First-principles data

## LiCo6Ge6 [P-31m], Ga substituting for Ge (site 3 of 3), 1 in 18
PBEsol results
substitution energy: 0.25 eV

## Pt$_{4}$Ni$_{2}$GeSi$_{2}$ [Pm], In$_{Si}$ defect (site 2 of 2), substituted fraction x = 1/8
PET-OMat-S (machine-learned potential) results
substitution energy: 1.84 eV

## 1T-SnSe$_{2}$, Si$_{Se}$ defect, substituted fraction x = 1/18
HSE06 results
remark: doubtful: it includes the strain energy of another functional's geometry
substitution energy: 2.75 eV

## Ga$_{4}$As$_{3}$Sb [Pmm2], Se$_{As}$ defect (site 1 of 2), substituted fraction x = 1/12
HSE06 results
remark: doubtful: it includes the strain energy of another functional's geometry
substitution energy: 0.72 eV

## WAl$_{4}$ [Cm], Ge$_{Al}$ defect (site 2 of 7), substituted fraction x = 1/24
r2SCAN+SOC results
remark: doubtful: it includes the strain energy of another functional's geometry
substitution energy: 0.53 eV

## Hg$_{5}$ZnS$_{6}$ [P3m1], Cd$_{Hg}$ defect (site 2 of 5), substituted fraction x = 1/20
PBEsol results
substitution energy: -0.87 eV

## Ge$_{2}$S$_{3}$Se [Cm], I$_{Se}$ defect, substituted fraction x = 1/6
PBEsol+D3(BJ) results
remark: doubtful: it includes the strain energy of another functional's geometry
substitution energy: -0.07 eV

## MgCd$_{5}$HgTe$_{7}$ [P1], As$_{Te}$ defect (site 5 of 7), substituted fraction x = 1/14
MACE-MPA-0 (machine-learned potential) results
substitution energy: 0.89 eV

## Pt$_{5}$S$_{5}$Se$_{3}$Te$_{2}$ [P3m1], Bi$_{Se}$ defect (site 1 of 3), substituted fraction x = 1/9
MS-PBEl results
remark: doubtful: it includes the strain energy of another functional's geometry
substitution energy: 0.78 eV

## CsCl-type RhIn [Pm-3m], Cd substituting for In, 1 in 16
MS-PBEl results
remark: doubtful: it includes the strain energy of another functional's geometry
substitution energy: 0.27 eV

## Sr$_{2}$Au$_{3}$Al$_{4}$Sb [P$\bar{4}$m2], Zn$_{Au}$ defect (4-fold site), substituted fraction x = 1/12
HSE06 results
substitution energy: 0.70 eV

## cubic perovskite BaMoO3 [Pm-3m], Se substituting for Mo, 1 in 8
PET-OMAD-S (machine-learned potential) results
remark: doubtful: the cell's symmetry or starting geometry may have kept it from a lower structure
substitution energy: 5.47 eV